Compound & Symmetry & Theory & Mass density [g/cm3] & Decomposition energy (negative if stable) [meV/atom] & Cohesive energy [eV per atom] & DOS at the Fermi level [per eV per atom] \\
\hline
V10Au2Al6C5 & R-3m & r2SCAN & 6.53 & 26 & 5.46 & 0.56 \\